Calculated properties

We ran r²SCAN on Ba3SnO5 (C2) and found that its net magnetization is 0.0 Bohr magnetons per atom.

When Cs2AgYBr4Cl2 (I4/mmm) is calculated with r²SCAN+rVV10, the net magnetization is 0.0 Bohr magnetons per atom.

We ran r²SCAN on CoNiBeSi (P21) and found that its net magnetization is 0.3 Bohr magnetons per atom.

When PdPtSe2 (P4_2/m) is calculated with r²SCAN+rVV10, the net magnetization is 0.0 Bohr magnetons per atom.

We ran r²SCAN+rVV10 on RbIrSe2 (R-3m) and found that its net magnetization is 0.0 Bohr magnetons per atom.

When LuBiSc2(BO3)4 (P1) is calculated with r²SCAN, the net magnetization is 0.0 Bohr magnetons per atom.

We ran r²SCAN on NbNi5Cu2Te2 (I4/mmm) and found that its net magnetization is 0.0 Bohr magnetons per atom.

We ran HSEsol on Ba3PtO4 (C2/m) and found that its net magnetization is 0.0 Bohr magnetons per atom.